r²SCAN+rVV10 on r²SCAN geometries predicts that an extra Sr atom in hydrogenated amorphous silicon carbide (SiC:H) with 42% H (charge 0, mean over cells' lowest sites) (remark: not checked against measurements; the glass is a bond-switching model) has a solution energy with bulk strontium as the reference state of -0.63 eV and an E<sub>sol</sub> vs. isolated Sr atom of -2.61 eV. transition-state theory on r²SCAN+rVV10 predicts that the reaction Si-O + HCl → Si-Cl + H-O of one molecule with one Si-O bond in Al<sub>2</sub>SiO<sub>5</sub> (amorphous) (one site chosen for a low-lying TS, bond length 1.57 Å, attacked Si neighbors: 4 O, leaving O neighbors: 1 Si + 1 Al, Si–O–Al angle: 134°) (remark: not checked against measurements; a learned potential made the glass; other bonds change too; the search is unsure in glasses with a metal; the attacked bond doesn't fully break; no tunnelling or back reaction) has a log10 rate coefficient (s⁻¹, molecule already at the bond, 400 °C) of 7.6 and a log10 rate coefficient (s⁻¹, molecule already at the bond, 900 °C) of 9.7. r²SCAN+rVV10 predicts that one Xe atom in TiSi<sub>2</sub>O<sub>6</sub> (amorphous) (at one cell's bottleneck, in a ring of 4 Ti, 4 Si and 8 O atoms, centred 1.49 Å from the nearest atom of the undisturbed glass, closest contact Xe to O 2.76 Å) (remark: not checked against measurements; a learned potential made the glass; bonds of the glass change) has an E<sub>TS</sub> − E<sub>gas</sub> for permeation (TS: highest point of the easiest path through the glass, gas: free-gas reference state) of 2.90 eV and a ZPVE contribution to the permeation energy barrier of 0.02 eV. DFT (r2SCAN) gives K on Hf's site in amorphous Hf41Si11N48 (mean over sites) (remark: not checked against measurements; a learned potential made the glass; only 2 sites gave a value; sites were chosen for an easy hop of the host's atom) a hopping barrier to a neighbouring vacant Hf site of 0.13 eV. PBEsol ΔSCF on r²SCAN+rVV10 geometries predicts that a C atom (in C5H5F3O2; bonded to H and 2 C) of reacted trifluoroacetylacetone (enol) (turned into C6H8F3O2 (with CH3 from the slab, on Si)) on α-cristobalite SiO<sub>2</sub>(101) with OSiMe3 and OH coverages of 2.4 and 2.4 nm⁻² (θ = 0.61 nm⁻²) (remark: not checked against measurements; one of several forms of this termination; other products may be lower) has a core-level C 1s binding-energy shift (relative to C bonded to H and 2 C in gaseous Htfac) of -1.95 eV. ωB97M-V/SMD//B3LYP-D4 gives the aqueous cleavage of the Si-N bond of Si(SiH3)2(NH2)-NHSiH3 (a cluster model of silicon-rich nitride) by HF with H3O⁺ (3 further explicit waters, etchant at 1 mol/L, its parts already together, associative path) (remark: this method missed its lab check; no saddle was found, so a constrained structure stands in for it) an E<sub>elec</sub>(TS3, Si–N cleavage) − ΣE_elec(isolated reactants) of -103.1 kJ/mol. HISS predicts that Be on Ga's site next to a vacancy of Ga in wurtzite GaN (space group P63mc) (net spin 1 μB at charge +1 and 0 μB at charge 0, in a metastable form at charge 0) (remark: the same atoms are lower as another defect; such values missed their lab check) has a Franck–Condon shift d<sub>FC</sub> in charge state +1, from the geometry of charge state 0 of 0.78 eV, a dimensionless Huang–Rhys coupling constant S for the defect relaxing in charge state +1 from its charge 0 geometry of 16, a 1D effective phonon energy ħΩ, charge +1, +1/0 CCD of 44 meV, a Franck–Condon shift d<sub>FC</sub> in charge state 0, from the geometry of charge state +1 of 0.78 eV, a dimensionless Huang–Rhys coupling constant S for the defect relaxing in charge state 0 from its charge +1 geometry of 15 and a 1D effective phonon energy ħΩ, charge 0, +1/0 CCD of 46 meV. DFT (r2SCAN) predicts that Zn<sub>2</sub>SnO<sub>4</sub> (P<sub>4122</sub>) with Ti replacing 25% of the Sn atoms, i.e. 3.1×10²¹ Ti atoms per cm³ (neutral dopants arranged periodically, fixed undoped r2SCAN cell, without spin-orbit interaction) (remark: not checked against measurements) has an average energy of the next-to-lowest Ti d-derived level within the conduction band, referenced to the valence-band maximum of 5.67 eV, a bottom of the second-lowest titanium d level in the conduction band above the valence band edge of 4.74 eV, a second-lowest Ti d CB-level top, E − E<sub>VBM</sub> of 6.35 eV, a percent occupancy of the second-lowest Ti d resonant level in the conduction band of 0.0 % and a percentage of the second-lowest Ti d level in the conduction band residing on the Ti atom of 48 %.